First-principles data

With r2SCAN meta-GGA, we obtain for the Co_Cu-H_i pair in cubic Cu (space group Fm-3m, cubic) (108-site supercell, 1.82 Å apart, sharing 4 host neighbours, H beside 5 Cu) a shortest hydrogen-copper distance of 1.83 Å.